Crystal & Symmetry & Case & Method & Result \\
\hline
RhSbS3 & P21/m & sheet, 2 layers & HISS & electron affinity 4.5 eV \\
(010)-oriented Ca2VO4 surface & Pbam & film 4.6 angstroms in thickness & HSEsol & electron affinity 1.1 eV \\
(101)-oriented BaSr2In3 surface & P4/mmm & film 7.7 angstroms in thickness & PBEsol & work function Φ 3.0 eV \\
La4Pt2Pd6Al7Ni & C2 & near pair & HISS & near-Fermi-level density of states (DOS, window half-width ≈ 0.4 eV) 0.532 states/eV per atom \\